Hf3PtSe8 (P-3m1), neutral hafnium interstitial, pure-element reservoirs, 36-atom supercell
functional: rev-vdW-DF2
remark: doubtful: it includes the strain energy of another functional's geometry
defect formation enthalpy ΔHf: -0.51 eV

CoGa4Al (I4/mcm), neutral Ga vacancy, 24-atom cell, from the pure elements
functional: r²SCAN
defect formation enthalpy ΔHf: 0.62 eV

SrLaAs2O8 (I-4), neutral strontium interstitial, pure-element reservoirs, 24-atom supercell
functional: r2SCAN+D4
defect formation enthalpy ΔHf: -5.15 eV

Zn2SnSe4 (I-42m), neutral Sn vacancy, 35-atom cell, from the pure elements
functional: GGA-PBEsol
defect formation enthalpy ΔHf: 2.43 eV

6H-perovskite Ba3CaRu2O9, neutral ruthenium interstitial, pure-element reservoirs, 30-atom supercell
functional: r²SCAN
remark: not the ground state
defect formation enthalpy ΔHf: 3.24 eV

Cs3As (P63cm), neutral As vacancy, 24-atom cell, Cs-rich
functional: PET-OMat-S (machine-learned potential)
defect formation enthalpy ΔHf: 0.80 eV

Mo3VTe8 (Pmm2), neutral Te vacancy (site 3 of 4), 24-atom cell, from the pure elements
functional: r²SCAN
remark: doubtful: it includes the strain energy of another functional's geometry
defect formation enthalpy ΔHf: 2.08 eV

Ti8N4O (P-4m2), neutral Ti vacancy (next to 1 N and 2 O), 26-atom cell, from the pure elements
functional: HSE06
remark: doubtful: it includes the strain energy of another functional's geometry
defect formation enthalpy ΔHf: 2.44 eV

ordered Ga0.25Al0.75As (P3m1), neutral aluminum-site vacancy (site 5 of 6), pure-element reservoirs, 64-atom supercell
functional: GGA-PBEsol
defect formation enthalpy ΔHf: 3.79 eV

Ba3Ge2Si2 (Immm), neutral Ge vacancy, 35-atom cell, from the pure elements
functional: r²SCAN
defect formation enthalpy ΔHf: 1.62 eV

BaCuAs (P63/mmc), neutral F interstitial, 24-atom cell, from the pure elements
functional: HSE06
remark: doubtful: it includes the strain energy of another functional's geometry
defect formation enthalpy ΔHf: -3.47 eV

W2TiSi2C5 (R3m), neutral titanium on the tungsten site (site 2 of 2), pure-element reservoirs, 40-atom supercell
functional: r²SCAN
defect formation enthalpy ΔHf: -1.84 eV

Sc2Co3Ga (R-3m), neutral gallium-site vacancy, pure-element reservoirs, 24-atom supercell
functional: r2SCAN+rVV10
remark: doubtful: it includes the strain energy of another functional's geometry
defect formation enthalpy ΔHf: 1.00 eV

Hf2PtSi2 (P4/mbm), neutral Pt-on-Hf antisite, 40-atom cell, from the pure elements
functional: MS-B86bl
remark: doubtful: it includes the strain energy of another functional's geometry
defect formation enthalpy ΔHf: 1.71 eV

CuAl2Se4 (P-42m), neutral selenium-site vacancy, pure-element reservoirs, 28-atom supercell
functional: r²SCAN
defect formation enthalpy ΔHf: 1.76 eV

Ni5Sn (R32), neutral tin on the nickel site (next to 10 Ni and 2 Sn), Ni-rich case, periodic cell with 24 atoms
functional: GGA-PBEsol
defect formation enthalpy ΔHf: 0.68 eV

HgZn3S2Se2 (P3m1), neutral sulfur-site vacancy (site 2 of 4), pure-element reservoirs, 48-atom supercell
functional: HSE06
remark: doubtful: it includes the strain energy of another functional's geometry
defect formation enthalpy ΔHf: 1.54 eV

Sc3In3Ga2N8 (C2/m), neutral indium on the scandium site (site 2 of 2), pure-element reservoirs, 48-atom supercell
functional: PET-OMat-S (machine-learned potential)
defect formation enthalpy ΔHf: 4.41 eV

Ga8P3As2Sb3 (P3m1), neutral Ga vacancy (next to 4 P), 48-atom cell, from the pure elements
functional: r²SCAN
defect formation enthalpy ΔHf: 4.17 eV

Sc4InGaN2 (P-6m2), neutral N interstitial, 32-atom cell, from the pure elements
functional: GGA-PBEsol
defect formation enthalpy ΔHf: -0.60 eV

W2CrS4Se2 (P3m1), neutral sulfur-site vacancy (site 3 of 4), pure-element reservoirs, 36-atom supercell
functional: r2SCAN+rVV10
remark: doubtful: the cells may be in different spin or electronic states, so their differences needn't come from the stated change
defect formation enthalpy ΔHf: 3.79 eV

SiC (Amm2), neutral carbon-site vacancy (next to 4 Si), C-rich case, periodic cell with 48 atoms
functional: HSE06
defect formation enthalpy ΔHf: 1.93 eV

BaYB12 (P4/mmm), neutral boron-site vacancy (site 1 of 3), pure-element reservoirs, 28-atom supercell
functional: GGA-PBEsol
defect formation enthalpy ΔHf: 4.30 eV

Ag2CuVTe4 (P-42m), neutral copper on the silver site, pure-element reservoirs, 32-atom supercell
functional: r2SCAN-L
remark: doubtful: it includes the strain energy of another functional's geometry
defect formation enthalpy ΔHf: -0.23 eV

MgGa5 (C2/m), neutral magnesium-site vacancy, Mg-rich case, periodic cell with 36 atoms
functional: r²SCAN
remark: doubtful
defect formation enthalpy ΔHf: 0.55 eV

Ba2Ga3Si (Fmmm), neutral gallium-site vacancy (site 1 of 2), pure-element reservoirs, 24-atom supercell
functional: r²SCAN
defect formation enthalpy ΔHf: 2.02 eV

Ba3Ti2MnO9 (P-3m1), neutral interstitial lithium, pure-element reservoirs, 45-atom supercell
functional: GGA-PBEsol
defect formation enthalpy ΔHf: 0.25 eV

Li2BaNb2O7 (I4/mmm), neutral niobium interstitial, pure-element reservoirs, 24-atom supercell
functional: SevenNet-0+D3(BJ) (machine-learned potential)
remark: doubtful: a label or description may not fit the structure that was computed
defect formation enthalpy ΔHf: 0.26 eV

Rb2VF4 (I4/mmm), neutral fluorine-site vacancy (next to 2 V), pure-element reservoirs, 28-atom supercell
functional: r²SCAN
defect formation enthalpy ΔHf: 6.61 eV

Sc4In2AlN7 (Imm2), neutral nitrogen-site vacancy (site 1 of 7), pure-element reservoirs, 28-atom supercell
functional: GGA-PBEsol
defect formation enthalpy ΔHf: 2.87 eV

ordered InP0.5As0.5 (Pca2_1), neutral arsenic on the indium site (next to 1 As and 3 P), pure-element reservoirs, 32-atom supercell
functional: LDA
remark: doubtful: it includes the strain energy of another functional's geometry
defect formation enthalpy ΔHf: 1.13 eV

Sc3GeN2 (P6_3/mmc), neutral nitrogen interstitial, pure-element reservoirs, 36-atom supercell
functional: r2SCAN+SOC
remark: doubtful: it includes the strain energy of another functional's geometry
defect formation enthalpy ΔHf: -0.05 eV